DFT results

At the hybrid DFT (HSE06) level, hexagonal vanadium(II) selenide (space group P6_3/mmc) (under biaxial strain of -2% in the (0001) plane) (remark: not the ground state) shows a net magnetization of 1.50 Bohr magnetons per atom.

At the MS-PBEl level, A-type cerous oxide shows a net magnetization of 0.40 Bohr magnetons per atom.

At the r2SCAN+rVV10 level, monoclinic MnGeBr4 (space group C2/m) (using the MnGeCl4 cell parameters) shows a net magnetization of 0.83 Bohr magnetons per atom.

At the DFT (r2SCAN) level, AlB2-type chromium diboride (space group P6/mmm) ((0001)-plane biaxial strain: +2%, cell clamped out of plane) shows a net magnetization of 0.71 Bohr magnetons per atom.

At the r2SCANh level, Li2MnSiSe4 (space group I-42m) (+2.25% biaxial strain in the (001) plane, other dimensions held) shows a net magnetization of 0.62 Bohr magnetons per atom.

According to DFT (r2SCAN), trigonal CuCo7Ta3Nb (space group P3m1) (under +1.5% shear between [1-100] and [0001]) has a net magnetization of 0.82 Bohr magnetons per atom.

According to AM05, cubic RuKCs2C6N6 (space group Fm-3m) has a net magnetization of 0.06 Bohr magnetons per atom.

According to hybrid DFT (HSE06), hexagonal Ir3UB2 (space group P6/mmm) has a net magnetization of 0.34 Bohr magnetons per atom.

At the optB86b-vdW level, tetragonal Ni3Pt4Pd (space group I4/mmm) shows a net magnetization of 0.42 Bohr magnetons per atom.

According to DFT-PBEsol, RuCo2Ni (space group Cm) (at 4 GPa) has a net magnetization of 0.67 Bohr magnetons per atom.

According to DFT-PBEsol, AmI3 (space group P63/m) has a net magnetization of 1.50 Bohr magnetons per atom.

At the DFT-PBEsol level, tetragonal Pt7MnSi2 (space group I4/mmm) (-3% strain along the [001] axis, no transverse cell relaxation) shows a net magnetization of 0.42 Bohr magnetons per atom.